DFT results

SiSn [I-4], (001) plane strained biaxially by -1.6%
functional: GW (G₀W₀@HSE06)
computed smallest direct gap: 1.336 eV